aqueous-phase hydrolysis of the Y-O linkage by H3O⁺ in the Y(OH)F(H2O)-OY(OH)2(H2O) cluster representing Y2O3, 3 further explicit waters, etchant at 1 mol/L, hydrolysis; r²SCAN-D4/SMD//B3LYP-D4 (remark: this method missed its lab check; the metal has fewer neighbors than in many solids, so may react far more easily than its film; the metal may hold too few waters; ωB97M-V's barriers on metals are below measured ones; forms with a further bridge, which can be much lower, were left out); largest free energy barrier at 25 °C measured from the reactants or any preceding minimum: 42.9 kJ mol⁻¹; log10 of the pseudo-first-order Eyring rate constant per bond in s⁻¹ at 25 °C and 1 mol/L etchant: 5.3
the aqueous cleavage of the In-N bond of InCl2(H2O)-NHIn(OH)2(H2O) (a cluster model of InN) by HF2⁻, 3 further explicit waters, etchant at 1 mol/L, a path on which the metal first binds the new group; LC-ωPBE-D3(BJ)/SMD//B3LYP-D4 (remark: this method missed its lab check; the metal has fewer neighbors than in many solids, so may react far more easily than its film; the metal may hold too few waters; ωB97M-V's barriers on metals are below measured ones; forms with a further bridge, which can be much lower, were left out); ΔG‡(25 °C, largest rise from reactants or any earlier minimum, incl. off-path): 68.1 kJ mol⁻¹; log10 of the pseudo-first-order Eyring rate constant per bond in s⁻¹ at 25 °C and 1 mol/L etchant: 0.9
Si-Si bond oxidation in an aqueous medium with HO2⁻ as the oxidant (silicon represented by a SiF3-SiH2OH cluster), 3 further explicit waters, etchant at 1 mol/L, an alternative to the lowest path found, multistep oxidation; r²SCAN-D4/SMD//B3LYP-D4 (remark: this method missed its lab check); largest free energy barrier at 25 °C measured from the reactants or any preceding minimum: 51.7 kJ mol⁻¹
aqueous cleavage of the Si-B bond of SiH2(OH)-BH3⁻ (a cluster model of boron-doped silicon) by water (helped by H3PO4), 3 further explicit waters, etchant at 1 mol/L, direct path with no adduct; LC-ωPBE-D3(BJ)/SMD//B3LYP-D4 (remark: this method missed its lab check); largest free energy barrier at 25 °C measured from the reactants or any preceding minimum: 72.7 kJ mol⁻¹; log10 of the pseudo-first-order Eyring rate constant per bond in s⁻¹ at 25 °C and 1 mol/L etchant: 0.1
aqueous-phase hydrolysis of the Si-O linkage by H3O⁺ in the Si(OH)3-OSiH3 cluster representing SiO2, 4 further explicit waters, etchant at 1 mol/L, associative path; ωB97M-V/SMD//B3LYP-D4 (remark: this method missed its lab check; probably too high, as the hydronium must stay beside the bond); largest free energy barrier at 25 °C measured from the reactants or any preceding minimum: 83.1 kJ mol⁻¹; log10 of the pseudo-first-order Eyring rate constant per bond in s⁻¹ at 25 °C and 1 mol/L etchant: -1.8; Eyring log(k2/M⁻¹ s⁻¹) per bond at 25 °C and infinite dilution: -1.8
NH3-assisted hydrolysis of the Si–O bond in Si(OH)3-OH in water, 3 further explicit waters, etchant at 1 mol/L, associative path; ωB97M-V/C-PCM//B3LYP-D4 (remark: this method missed its lab check); largest free energy barrier at 25 °C measured from the reactants or any preceding minimum: 60.3 kJ mol⁻¹; log10 of the pseudo-first-order Eyring rate constant per bond in s⁻¹ at 25 °C and 1 mol/L etchant: 2.2
aqueous-phase scission of the Si-C linkage by HF2⁻ in the Si(OH)3-CH3 cluster representing an organosilicate low-κ dielectric, 6 further explicit waters, etchant at 1 mol/L, an alternative to the lowest path found, associative path; PBE0-D3(BJ)/SMD//B3LYP-D4 (remark: this method missed its lab check); largest free energy barrier at 25 °C measured from the reactants or any preceding minimum: 156.4 kJ mol⁻¹
the aqueous oxidation of the Si-H bond of SiH(OH)2-H by H2O2, 3 further explicit waters, etchant at 1 mol/L, an alternative to the lowest path found, multistep oxidation; r²SCAN-D4/SMD//B3LYP-D4 (remark: this method missed its lab check); largest free energy barrier at 25 °C measured from the reactants or any preceding minimum: 65.7 kJ mol⁻¹
Ge–Si oxidation by HO2⁻(aq) in SiGe modeled as the Ge(OH)F2-SiH3 cluster, 3 further explicit waters, etchant at 1 mol/L, a second alternative to the lowest path found, multistep oxidation; LC-ωPBE-D3(BJ)/SMD//B3LYP-D4 (remark: this method missed its lab check; ωB97M-V's barriers for Ge and SiGe are far above those from measured etch rates); largest free energy barrier at 25 °C measured from the reactants or any preceding minimum: 120.8 kJ mol⁻¹
wet-etch reaction in which aqueous OH⁻ breaks the Ge-Ge bond of germanium modeled as a Ge(GeH3)(OH)2-GeH3 cluster, 4 further explicit waters, etchant at 1 mol/L, associative path; LC-ωPBE-D3(BJ)/SMD//B3LYP-D4 (remark: this method missed its lab check; ωB97M-V's barriers for Ge and SiGe are far above those from measured etch rates); largest free energy barrier at 25 °C measured from the reactants or any preceding minimum: 78.6 kJ mol⁻¹; log10 of the pseudo-first-order Eyring rate constant per bond in s⁻¹ at 25 °C and 1 mol/L etchant: -1.0
cleavage of the Ti–O bond by H2SO4 in water for the Ti(OH)3-OTi(OH)3 cluster model of TiO2, 3 further explicit waters, etchant at 1 mol/L, its parts already together, a path on which the metal first binds the new group; r²SCAN-D4/SMD//B3LYP-D4 (remark: this method missed its lab check; the metal has fewer neighbors than in many solids, so may react far more easily than its film; the metal may hold too few waters; ωB97M-V's barriers on metals are below measured ones; forms with a further bridge, which can be much lower, were left out); largest free energy barrier at 25 °C measured from the reactants or any preceding minimum: 36.5 kJ mol⁻¹; lg(k/s⁻¹) per bond from Eyring theory at 25 °C and c(preassociated etchant) = 1 mol/L: 6.4
the aqueous cleavage of the Si-N bond of SiF3-NHCH3 (a cluster model of SiCN) by HF2⁻, 3 further explicit waters, etchant at 1 mol/L, an alternative to the lowest path found, associative path; r²SCAN-D4/SMD//B3LYP-D4 (remark: this method missed its lab check; ωB97M-V's Si-N barriers are far below those from measured etch rates); largest free energy barrier at 25 °C measured from the reactants or any preceding minimum: 57.2 kJ mol⁻¹